At the HSE06 (relaxed in HSE06) + transition-state theory with r²SCAN prefactors level, a molecule of H₂ occupying an interstice of the amorphous InGaZnO₄ network (averaged over sites neighbouring voids) (remark: a learned potential made the glass; not checked against measurements) shows a lg of the lowest-barrier H₂ hop rate in s⁻¹ at 100 °C and charge 0 of -0.8, a lg of the lowest-barrier H₂ hop rate in s⁻¹ at 250 °C and charge 0 of 3.0 and a lg of the lowest-barrier H₂ hop rate in s⁻¹ at 400 °C and charge 0 of 5.1.